According to LDA, wurtzite AlN co-doped with Ga (4.17% of cation sites) and Y (4.17% of cation sites) (stress-free, one quasi-random Al44Ga2Y2N48 cell) has an open-circuit longitudinal sound velocity along the c axis of 10.25 km/s.

According to HSE06 + a hydrogenic model with r2SCAN's band mass, sodium in an interstitial position (Na_i) in 3R-InSe (remark: a lower state may be missing; this method missed its lab check) has a (+/0) CTL above the VBM of 1.14 eV and a (+/0) CTL below the CBM of 0.02 eV.

According to B2GP-PLYP-D3(BJ)//ωB97X-D3(BJ), the gas-phase dissociation SiCpCl → SiCl + Cp (remark: not checked against measurements) has a dissociation energy at 0 K of 3.22 eV.

At the r2SCAN+rVV10 level, monoclinic (P21/c) HfO2 with Zr on 25% of the cation sites (stress-free, one quasi-random Hf24Zr8O64 cell) shows an average low-frequency dielectric constant at constant strain of 17.9, a smallest principal component of the clamped static dielectric tensor of 14.6, a median principal value of the static relative permittivity tensor, constant strain of 18.6 and a largest principal low-frequency dielectric constant, clamped (fixed strain) of 20.4.

According to HSE06 on r2SCAN geometries, an In atom (bonded to 5 O; 2.53 Å from the defect) at interstitial H (charge +1; as a hydroxyl; nearest metals Zn at 2.3 Å, Zn at 2.4 Å, Zn at 2.4 Å, In at 2.5 Å and Ga at 3.0 Å) in amorphous mixed oxide of indium, gallium and zinc in the atomic proportions 4:2:3 (remark: such values missed their lab check, which had only other elements; a learned potential made the glass) has a ¹¹⁵In NQCC (C_Q) of -169 MHz.

At the HSE06 on r2SCAN geometries level, an O atom (bonded to 3 Ga; 3.94 Å from the defect) at an O vacancy (charge 0; the missing O was bonded to 2 Ga and 1 Zn; nearest metals Ga at 1.1 Å, Zn at 2.1 Å, Ga at 2.8 Å, Ga at 3.0 Å and Ga at 3.2 Å) in InGaZnO4 with an amorphous structure (remark: such values missed their lab check; a learned potential made the glass) shows a nuclear quadrupole coupling constant C_Q of ¹⁷O of 6.48 MHz.

According to HISS, beryllium substituting for hafnium (Be_Hf) in monoclinic HfO2 (net spin 1 μB at charge -1 and 0 μB at charge -2) (remark: it has rearranged away from the named sites; one charge is never the lowest (negative U); the host also self-traps holes; such values missed their lab check) has a vertical emission energy for radiative capture of a hole by the defect in charge state -2 of 0.12 eV and a vertical photoionisation energy for hole release from charge state -1 of 3.02 eV.

At the scalar-relativistic r2SCAN level, a pair of neutral Mo and I atoms in vacuum (lowest electronic state found, relative to the separate atoms) (remark: not checked against measurements) shows an interatomic potential at 0.35 Å of 8576.2 eV, an interatomic potential at 0.4 Å of 5899.5 eV, an interatomic potential at 0.45 Å of 4247.4 eV, an interatomic potential at 0.5 Å of 3161.5 eV, an interatomic potential at 0.6 Å of 1818.5 eV and an interatomic potential at 0.7 Å of 1054.1 eV.